Simulation summary

LDA predicts that polar orthorhombic (Pca21) Hf0.5Zr0.5O2 with Sn on 6.25% of the cation sites ((111) film at -2% biaxial strain, one quasi-random Hf15Zr15Sn2O64 cell, single domain, axis 1 the long one and 3 along the polarization as counted from fluorite) (remark: not checked against measurements) has an e$_{33}$ of -2.17 C/m2, an e$_{31}$ of -1.14 C/m2, an e$_{32}$ of -1.66 C/m2, an e$_{15}$ of -0.12 C/m2 and an e$_{24}$ of 0.71 C/m2. rev-vdW-DF2 predicts that SiCl$_4$ adsorbed on Co/Si-terminated CoSi(100) precovered with 1.9 (EtCp) per nm² (A = 1.56 nm²) has a net Bader charge of the adsorbate of -0.06 e, a work function shift upon adsorption of -0.08 eV and a highest unscaled harmonic adsorbate frequency ω$_{max}$ of 588 cm-1. r²SCAN+rVV10 gives a 4-atom Re cluster on α-cristobalite SiO2(101) with 2.4 OSiMe3 and 2.4 OH per nm² (lowest form found, unreacted with the surface) (remark: this method missed its lab check; an atom lies within the surface; may include a change of the surface itself; rests on an intact structure that is metastable against reacting with the surface) an E$_b$/n relative to isolated adatoms (positive = attractive) of 3.17 eV and a binding energy of one atom to the rest of the adsorbed cluster, relative to an isolated adatom (positive if bound) of 5.18 eV. rev-vdW-DF2 gives the band of the antisymmetric Ga-O stretch of O bonded to three Ga and Zn (mixed with the Zn-O stretch of O bonded to three Ga and Zn; one mode per cell) at the reacting site before the step O-GaMe2* + H2O → O-GaMe(OH)* + CH4 (earlier: GaMe3 binds at O-H and loses Me as CH4) on a-InGaZnO$_4$ with 6.9 surface OH sites per nm² (simulation cell of 1.2 nm²) (remark: such values missed their lab check in r2SCAN+rVV10; one small patch, and a learned potential made the glass; less sure, as it couples to atoms that were held) a harmonic normal-mode frequency of 548 cm-1.